| compound | space group | case | theory | remark | result |
|---|---|---|---|---|---|
| CuGa2AsS2 | I-4m2 | - | ensemble Monte Carlo (on r²SCAN's valleys corrected by HSE06) | - | average electron velocity over the first 50 nm at 100 kV/cm and 600 K 2.19 10⁷ cm/s; electron drift velocity at 100 kV/cm and 600 K 0.59 10⁷ cm/s |
| chalcopyrite MgSnAs2 | I-42d | bands: hse06, direction: fastest, kelvin: 600, field: 100, length: 50, height: 0.78 | ensemble Monte Carlo (on r²SCAN's valleys corrected by HSE06, with an input set by hand) | with an input chosen by hand | average electron velocity over the first 50 nm at 100 kV/cm and 600 K 3.64 10⁷ cm/s; electron mobility parallel to the electric field at 600 K (Monte Carlo) 1500 cm²/Vs |
| Cu2MgSiSeS3 | Cm | - | ensemble Monte Carlo (on r²SCAN's valleys corrected by HSE06) | - | average electron velocity over the first 50 nm at 100 kV/cm and 600 K 1.04 10⁷ cm/s; electron drift velocity at 100 kV/cm and 600 K 0.79 10⁷ cm/s |